DFT results

* the reaction NH2* → NH* + H* on Mo(110) precovered with 7.1 NH per nm², 1.12 nm² cell: harmonic transition-state theory on rev-vdW-DF2 (remark: this method missed its lab check on clean surfaces' barriers; the layer rearranges into a higher form than its reference, and a lower one may exist; the layer has a lower arrangement that the search missed; the barrier may be too high, as the path starts above the reactants' lowest state; the layer rearranges into a lower form than its reference; the search may have missed a lower arrangement of the layer) base-10 logarithm of the per-site reverse rate constant in s⁻¹ at 300 °C and unit coverages 3.2